| Compound | Theory | Maximum C-N bond length within the adsorbate [Å] |
|---|---|---|
| Mo((CH3)3CN)2(N(CH3)2) adsorbed on Si-terminated Mo5Si3(110) | rev-vdW-DF2 | 1.52 |